Calculated properties

dried non-crystalline SiO₂ with strained, surface-exposed Si and free OH at an areal density of 1.4 nm⁻², C atom (in C7H5CoO2; bonded to O and Co, and to O of the surface) of reacted CoCp(CO)2 (inserted into a surface Si-O bond), adsorbed at a surface density of 0.69 × 10¹⁴ per cm² / HSE06 ΔSCF on r2SCAN+rVV10 geometries (remark: not checked against measurements; one small patch, and a learned potential made the glass; the surface is metastable, as it has a lower form; other products may be lower) / core-level C 1s binding-energy shift (relative to C bonded to O and Co in gaseous CoCp(CO)2) 0.57 eV
Ru(0001), with a full layer of H in fcc hollows, C atom (in C3H7O; bonded to 3 H and C; one of 2 alike) of reacted acetone (turned into C3H7O (with H from the slab, on Ru)), coverage 0.99 per nm² / r2SCAN ΔSCF on r2SCAN+rVV10 geometries (remark: not checked against measurements; other products may be lower; the hole is probably overscreened in this small cell) / core-level C 1s binding-energy shift (relative to C bonded to 3 H and C in gaseous acetone, after adding the adsorbate-free surface's work function) -1.40 eV / final-state (screening) part of the C 1s shift (relative to C bonded to 3 H and C in gaseous acetone, after adding the adsorbate-free surface's work function) -1.87 eV
Cl-terminated Si(100)-(2×1) (one Cl per dimer atom), C atom (in C2HF3O2; bonded to 3 F and C) of reacted CF3COOH (inserted into a surface Si-Si bond), adsorbed at a surface density of 0.85 × 10¹⁴ per cm² / PBEsol ΔSCF on r2SCAN+rVV10 geometries (remark: not checked against measurements; other products may be lower; less sure, as electrons probably drifted into a level that the hole pulls down) / ΔE_B(C 1s) relative to C coordinated by 3 F and one C in CF₃COOH gas -1.76 eV
bare (110)-oriented tungsten surface, C atom (bonded to 3 F and C; C-F 1.33 to 1.39 Å, C-C 1.50 Å) of intact adsorbed hexafluoroacetylacetone (enol), adsorbed at a surface density of 0.88 × 10¹⁴ per cm² / RPBE ΔSCF on r2SCAN+rVV10 geometries (remark: not checked against measurements) / core-level C 1s binding-energy shift (relative to C bonded to 3 F and C in gaseous Hhfac, 1.34, 1.34, 1.34 and 1.52 Å from its heavy neighbours, after adding the adsorbate-free surface's work function) -2.57 eV
clean NiSi(010) surface (indexed in Pnma with b as the shortest axis), C atom (bonded to H and 2 C, and to Ni of the surface; one of 2 alike) of intact adsorbed CoCp(CO)2, adsorbed at a surface density of 0.89 × 10¹⁴ per cm² / RPBE ΔSCF on r2SCAN+rVV10 geometries (remark: not checked against measurements; the thin slab distorts; the surface is metastable, as it has a lower form; partly dissociated, with a bond stretched by over 18%; a bond of the surface opens) / core-level C 1s binding-energy shift (relative to C bonded to H, 2 C and Co in gaseous CoCp(CO)2, after adding the adsorbate-free surface's work function) -2.42 eV
monoclinic ZrO2 in P21/c, C on O's site, charge -2, on the O site with 4 Zr at 2.15 to 2.27 Å, atom: C with 4 Zr at 2.12 to 2.17 Å and 3 O at 2.64 to 2.73 Å, part of the defect / r2SCAN ΔSCF (remark: such values missed their lab check; less sure, as charge may have moved towards the hole) / C 1s XPS chemical shift vs. interstitial C (q = +4) -12.02 eV / final-state contribution to the C 1s core-level shift relative to interstitial C in charge state +4 -1.62 eV
hydroxylated α-Al₂O₃(0001) surface with 15.3 bridging OH groups per nm², C atom (in C12H30HfN3; bonded to 2 H, N and C; one of 6 alike) of the adsorbed product of the step O-H* + Hf(NEt2)4 → O-Hf(NEt2)3* + HNEt2, adsorbed at a surface density of 0.73 × 10¹⁴ per cm² / PBEsol ΔSCF on r2SCAN+rVV10 geometries (remark: not checked against measurements; the product may have lower forms) / core-level C 1s binding-energy shift (relative to C bonded to 2 H, N and C in gaseous Hf(NEt2)4) -1.42 eV
pristine (001) facet of C54-type TiSi₂, C atom (bonded to H, C and S, and to Si of the surface; one of 2 alike) of intact adsorbed thiophene, adsorbed at a surface density of 0.64 × 10¹⁴ per cm² / RPBE ΔSCF on r2SCAN+rVV10 geometries (remark: not checked against measurements; the thin slab distorts; the surface is metastable, as it has a lower form) / core-level C 1s binding-energy shift (relative to C bonded to H, C and S in gaseous thiophene, after adding the adsorbate-free surface's work function) -2.29 eV
p(2×1)-O/Mo(110) (0.5 ML, threefold hollow), C atom (bonded to 3 H and Al; one of 2 alike) of intact adsorbed AlMe2(OiPr), adsorbed at a surface density of 0.89 × 10¹⁴ per cm² / RPBE ΔSCF on r2SCAN+rVV10 geometries (remark: not checked against measurements; at best metastable, as a reacted form is lower; the hole is probably overscreened in this small cell) / C 1s XPS chemical shift from C bound to 3 H and one Al in gas-phase (CH3)2AlOCH(CH3)2, with the work function of the surface before adsorption added -1.15 eV
bare monoclinic HfO2(-111), C atom (in C4H12NSi; bonded to 3 H and N; one of 2 alike) of reacted SiMe2(NMe2)2 (split into C4H12NSi (on Hf and O) and C2H6N (on Hf)), coverage 0.76 per nm² / r2SCAN ΔSCF on r2SCAN+rVV10 geometries (remark: not checked against measurements; other products may be lower) / C 1s core-level shift with respect to C bound to 3 H and N in gaseous bis(dimethylamino)dimethylsilane 0.29 eV / initial-state contribution to the C 1s core-level shift relative to C bonded to 3 H and N in gas-phase SiMe2(NMe2)2 1.41 eV / C 1s ΔE_B, final-state part (ref. C bonded to 3 H and 1 N in SiMe2(NMe2)2 gas) -1.12 eV
bare (111)-oriented iridium surface, C atom (in CH3Cl2Si; bonded to 3 H and Si) of reacted SiMeCl3 (split into CH3Cl2Si (on Ir) and Cl (on Ir)), adsorbed at a surface density of 0.98 × 10¹⁴ per cm² / r2SCAN ΔSCF on r2SCAN+rVV10 geometries (remark: not checked against measurements; other products may be lower) / core-level C 1s binding-energy shift (relative to C bonded to 3 H and Si in gaseous SiMeCl3, after adding the adsorbate-free surface's work function) -1.77 eV / initial-state part of the C 1s shift (relative to C bonded to 3 H and Si in gaseous SiMeCl3, after adding the adsorbate-free surface's work function) 0.25 eV / final-state (screening) part of the C 1s shift (relative to C bonded to 3 H and Si in gaseous SiMeCl3, after adding the adsorbate-free surface's work function) -2.02 eV
bare amorphous InGaZnO4, C atom (bonded to H, 2 C and Pt, and to Zn of the surface) of intact adsorbed Pt(MeCp)Me3, coverage 0.86 per nm² / r2SCAN ΔSCF on r2SCAN+rVV10 geometries (remark: not checked against measurements; one small patch, and a learned potential made the glass) / core-level C 1s binding-energy shift (relative to C bonded to H, 2 C and Pt in gaseous Pt(MeCp)Me3, 1.41, 1.43 and 2.33 Å from its heavy neighbours) 0.55 eV / initial-state part of the C 1s shift (relative to C bonded to H, 2 C and Pt in gaseous Pt(MeCp)Me3, 1.41, 1.43 and 2.33 Å from its heavy neighbours) 1.61 eV / final-state (screening) part of the C 1s shift (relative to C bonded to H, 2 C and Pt in gaseous Pt(MeCp)Me3, 1.41, 1.43 and 2.33 Å from its heavy neighbours) -1.06 eV
AlN(101̄0) with 1 ML of NH₂ on Al and 1 ML of H on N (1 ML = one per top-layer atom of that element), C atom (in C4H10AlO; bonded to 3 H and C; one of 2 alike) of the adsorbed product of the step N-H* + AlMe2(OiPr) → N-AlMe(OiPr)* + CH4, adsorbed at a surface density of 1.08 × 10¹⁴ per cm² / PBEsol ΔSCF on r2SCAN+rVV10 geometries (remark: not checked against measurements; the product may have lower forms) / C 1s binding energy shift relative to C bonded to 3 H and C in gas-phase AlMe2(OiPr) -1.12 eV
adsorbate-free CoSi₂(111) cut to expose an intact Si-Co-Si sandwich layer, C atom (bonded to 3 H and C; one of 4 alike) of intact adsorbed SiH2(NEt2)2, adsorbed at a surface density of 0.91 × 10¹⁴ per cm² / r2SCAN ΔSCF on r2SCAN+rVV10 geometries (remark: not checked against measurements; partly dissociated, with a bond stretched by over 18%; at best metastable, as a reacted form is lower) / core-level C 1s binding-energy shift (relative to C bonded to 3 H and C in gaseous SiH2(NEt2)2, after adding the adsorbate-free surface's work function) -0.40 eV / initial-state part of the C 1s shift (relative to C bonded to 3 H and C in gaseous SiH2(NEt2)2, after adding the adsorbate-free surface's work function) 1.41 eV / final-state (screening) part of the C 1s shift (relative to C bonded to 3 H and C in gaseous SiH2(NEt2)2, after adding the adsorbate-free surface's work function) -1.81 eV
4H-SiC(0001) surface with each topmost Si atom capped by one H atom, C atom (in CHF2; bonded to H and 2 F, and to Si of the surface) of reacted CF2 (turned into CHF2 (with H from the slab, on Si)), adsorbed at a surface density of 1.02 × 10¹⁴ per cm² / PBEsol ΔSCF on r2SCAN+rVV10 geometries (remark: not checked against measurements; other products may be lower) / E_B(C 1s) − E_B(C 1s of C bonded to 2 F in gas-phase CF₂) -4.76 eV
ordered Hf₀.₅Zr₀.₅O₂ in #7, C(O)–C(O) center, polar orthorhombic phase, Hf and Zr in alternate (001) planes, charge +2, on the O site with 2 Hf at 2.04 to 2.13 Å and 1 Zr at 2.17 Å and the O site with 2 Hf at 2.04 to 2.14 Å and 1 Zr at 2.17 Å, atom: C with 1 C at 1.25 Å, 2 Hf at 2.29 to 2.45 Å and 1 Zr at 2.42 Å, part of the defect / HSE06 ΔSCF on r2SCAN geometries (remark: such values missed their lab check) / ΔE_B(C 1s) relative to C_O (q = -2) 4.39 eV